First-principles data

Crystal; Symmetry; Case; experiment; Functional; Result
Ta5Ga3 intermetallic; I4/mcm; -; -; DFT-PBEsol; "density 14.16 g/cc; energy above the convex hull of competing phases 10 meV/atom; DOS at EF 0.56 per eV per atom"
MgNb15C8; Cm; no spin; -; DFT-r2SCAN; "density 7.41 g/cc; atomisation energy per atom 7.13 eV per atom; DOS at EF 0.403 per eV per atom"
bismuth magnesium oxide (Bi4MgO8); P-1; -; -; DFT-r2SCAN; "density 7.99 g/cc; atomisation energy per atom 3.93 eV per atom"
AcAu4Zn6 intermetallic; P-6m2; -; -; DFT-r2SCAN; "density 11.54 g/cc; energy above the convex hull of competing phases -16 meV/atom; atomisation energy per atom 2.77 eV per atom; DOS at EF 0.39 per eV per atom"
lithium lutetium phosphide (Li3LuP2); P-3m1; -; -; r²SCAN+rVV10; "density 4.64 g/cc; energy above the convex hull of competing phases 4 meV/atom; atomisation energy per atom 3.89 eV per atom"
Ir24O47; Amm2; no spin; -; DFT-r2SCAN; "density 11.73 g/cc; atomisation energy per atom 5.20 eV per atom; DOS at EF 0.473 per eV per atom"
Sc3Mg3Pt2 intermetallic; P-62m; -; -; DFT-r2SCAN; "density 6.08 g/cc; energy above the convex hull of competing phases 25 meV/atom; atomisation energy per atom 4.30 eV per atom; DOS at EF 0.64 per eV per atom"
hafnium titanium nitride (HfTi4N4); I4/m; -; -; DFT-PBEsol; "density 7.31 g/cc; energy above the convex hull of competing phases 44 meV/atom; DOS at EF 0.47 per eV per atom"
HoAgTe2; P-421m; -; HoAgTe2 (tetragonal, AgGdTe2 type): density 7.6 g/cm³ (X-ray); DFT-r2SCAN; "density 7.44 g/cc; energy above the convex hull of competing phases 3 meV/atom"
KLaGeSe4; P21; -; -; r²SCAN+rVV10; "density 4.57 g/cc; energy above the convex hull of competing phases -25 meV/atom; atomisation energy per atom 4.24 eV per atom"
NaPrTe2; Fd-3m; -; -; r²SCAN+rVV10; "density 5.22 g/cc; energy above the convex hull of competing phases -67 meV/atom"
chromium aluminum silicide (Cr4Al13Si4); F-43m; -; density 3.405 g/cm³ (α-(AlCrSi), cubic); DFT-r2SCAN; "density 3.50 g/cc; energy above the convex hull of competing phases 29 meV/atom; atomisation energy per atom 3.90 eV per atom; DOS at EF 0.18 per eV per atom"
Pb16Ti15TaO48; I4mm; -; -; DFT-r2SCAN; "density 7.90 g/cc; energy above the convex hull of competing phases 11 meV/atom; atomisation energy per atom 5.78 eV per atom; DOS at EF 0.09 per eV per atom"
C15 MgCu2; -; -; density 5.76 g/cm³ (single crystal, 298 K); DFT-r2SCAN; "density 5.97 g/cc; energy above the convex hull of competing phases -56 meV/atom; atomisation energy per atom 3.29 eV per atom; DOS at EF 0.39 per eV per atom"
Pt5ZnAl2 intermetallic; Cmmm; -; -; DFT-r2SCAN; "density 15.70 g/cc; energy above the convex hull of competing phases 4 meV/atom; atomisation energy per atom 5.47 eV per atom; DOS at EF 0.14 per eV per atom"
Y7TaPd40Sn8 intermetallic; I4/mmm; -; -; DFT-PBEsol; "density 10.24 g/cc; energy above the convex hull of competing phases 41 meV/atom; DOS at EF 0.17 per eV per atom"
patronite VS4; C2/c; -; density 2.8 g/cm³ (monoclinic); r²SCAN+rVV10; "density 2.83 g/cc; energy above the convex hull of competing phases -28 meV/atom; atomisation energy per atom 4.11 eV per atom"
tetragonal W5Si3; -; -; density 14.4 g/cm³ (298 K); r²SCAN+rVV10; "density 14.67 g/cc; energy above the convex hull of competing phases 21 meV/atom; atomisation energy per atom 7.22 eV per atom; DOS at EF 0.46 per eV per atom"
Ta12Al8ON3; R32; without spin polarization; -; DFT-r2SCAN; "density 11.80 g/cc; atomisation energy per atom 6.64 eV per atom; DOS at EF 0.347 per eV per atom"
B2 PdAl; Pm-3m; -; density 7.812 g/cm³ (cubic, phase stable above 1128 K, X-ray); DFT-r2SCAN; "density 7.80 g/cc; energy above the convex hull of competing phases 35 meV/atom; atomisation energy per atom 4.74 eV per atom; DOS at EF 0.30 per eV per atom"
half-Heusler ScNiSb; -; -; -; r²SCAN+rVV10; "density 6.73 g/cc; energy above the convex hull of competing phases -235 meV/atom; atomisation energy per atom 4.94 eV per atom"
Cd2P2Se6; R-3; -; density 5.2 g/cm³ (rhombohedral, calculated from X-ray cell); vdW-DF-cx; "density 5.23 g/cc; energy above the convex hull of competing phases -57 meV/atom"
Pd; Fm-3m; without spin polarization; "Pd (Fm-3m): density 12.02 g/cm³ (at STP); Pd (fcc, Fm-3m): cohesive energy 3.936 eV per atom"; r²SCAN+rVV10; "density 11.98 g/cc; atomisation energy per atom 4.42 eV per atom; DOS at EF 2.288 per eV per atom"
ZnCN2; I-4m2; -; -; r²SCAN+rVV10; "density 3.42 g/cc; atomisation energy per atom 4.91 eV per atom"